First-principles data

Task: estimate the HSE06 + SOC result for the InP/In0.3125Al0.125Ga0.5625As heterojunction on InP(110).
Answer: Ec(second layer) - Ec(first layer) -0.175 eV, Ev(first layer) - Ev(second layer) -0.448 eV, computed energy gap of the first layer 1.384 eV and computed energy gap of the second layer 0.761 eV

Task: estimate the a dielectric-dependent hybrid + SOC result for the NaNbO3/AgNbO3 heterojunction on AgNbO3(001) (remark: this method failed a lab check: barrier for electrons).
Answer: Ec(second layer) - Ec(first layer) -0.312 eV

Task: estimate the HSE06 + SOC result for In0.5625Ga0.4375As0.875Sb0.125/AlAs0.6875Sb0.3125 on InP(001).
Answer: Ec(second layer) - Ec(first layer) 0.802 eV, Ev(first layer) - Ev(second layer) 0.310 eV, computed energy gap of the first layer 0.411 eV and computed energy gap of the second layer 1.523 eV

Q: What does HSE06 + SOC give for the In0.0625Al0.6875Ga0.25N/GaN heterojunction on GaN(0001)?
A: The Ec(second layer) - Ec(first layer) is -0.597 eV, the computed energy gap of the first layer is 4.213 eV and the computed energy gap of the second layer is 3.223 eV.

Task: estimate the a dielectric-dependent hybrid + SOC result for the Sr0.5Ba0.5HfO3/PbHfO3 heterojunction on PbHfO3(001) (remark: this method failed a lab check: barrier for electrons).
Answer: Ec(second layer) - Ec(first layer) -1.373 eV

Task: estimate the a dielectric-dependent hybrid + SOC result for AgTa0.25Nb0.75O3/KTaO3 on AgTa0.25Nb0.75O3(001) (remark: this method failed a lab check: barrier for electrons).
Answer: Ec(second layer) - Ec(first layer) 0.509 eV

Task: estimate the HSE06 + SOC result for the Al0.6875In0.3125N/Ga0.0625Al0.9375N heterojunction on GaN(0001).
Answer: Ec(second layer) - Ec(first layer) 1.495 eV, computed energy gap of the first layer 2.908 eV and computed energy gap of the second layer 4.930 eV

Q: What does HSE06 + SOC give for the Ge/Si heterojunction on Ge(001)?
A: The Ec(second layer) - Ec(first layer) is -0.769 eV, the Ev(first layer) - Ev(second layer) is 0.522 eV, the computed energy gap of the first layer is 0.716 eV and the computed energy gap of the second layer is 0.469 eV.
Measurements on the interface of Si with Ge find a conduction band offset of 0.26 eV (in size, capacitance-voltage) and a valence band offset of 0.2 eV (Ge's edge is the higher, (111) face, probably less accurate; Ge vacuum-deposited on cleaved Si(111) 2x1, UPS).

Task: estimate the HSE06 + SOC result for the In0.6875Al0.3125As0.3125Sb0.6875/GaSb heterojunction on GaSb(001).
Answer: Ec(second layer) - Ec(first layer) 0.147 eV, Ev(first layer) - Ev(second layer) -0.166 eV, computed energy gap of the first layer 0.609 eV and computed energy gap of the second layer 0.589 eV

Task: estimate the a dielectric-dependent hybrid + SOC result for CaZrO3/Ba0.5Sr0.5Sn0.75Ge0.25O3 on CaZrO3(001) (remark: this method failed a lab check: barrier for electrons).
Answer: Ec(second layer) - Ec(first layer) -2.933 eV

Q: What does HSE06 + SOC give for Al0.8125Ga0.1875N/In0.125Al0.375Ga0.5N on GaN(0001)?
A: The Ec(second layer) - Ec(first layer) is -0.963 eV, the computed energy gap of the first layer is 4.669 eV and the computed energy gap of the second layer is 3.254 eV.

Task: estimate the HSE06 + SOC result for the Mg0.125Zn0.875S/GaP0.8125As0.1875 heterojunction on Mg0.125Zn0.875S(110) (remark: this method failed a lab check: barrier for electrons).
Answer: Ec(second layer) - Ec(first layer) -0.114 eV